* bare Mo(110) surface, inhibitor layer of N,N-dimethylaniline (bound by PhNMe2 → C8H10N* + ½ H2), 1.54 nm² surface unit cell: RPBE//r2SCAN+rVV10 (remark: r2SCAN+rVV10 missed its lab check on layers' densities and losses; its electronic state is in doubt) reaction energy per added molecule from 2 to 2.6 per nm² 2.63 eV
* bare anatase TiO2(101), ordered monolayer of the carboxylic acid C9H18O2 (R-COOH → RCOO* + H*, R = octyl, H* on a surface anion): rev-vdW-DF2 (remark: not checked against measurements; a small difference, which magnifies errors; at one density or more, protons moved, so the layer isn't quite the equation's product) ΔE per added molecule (2.58 → 3.45 molecules/nm², ΔE < 0 favorable) -1.8 eV, ΔE per added molecule (3.45 → 5.17 molecules/nm², ΔE < 0 favorable) -1.7 eV